Pb2HfTiO6 [Fm-3m], ε_biax = +2% in the (001) plane, all other strains zero / LDA / harmonic mean of the directional hole effective masses 0.425 mₑ / elastic strain energy 13.30 meV/atom / average in-plane normal stress (+ tensile, − compressive) 8.468 GPa
Ru2PtNiSi8 [R3m] / SevenNet-l3i5 (machine-learned potential) / formation energy per atom -0.4 eV atom⁻¹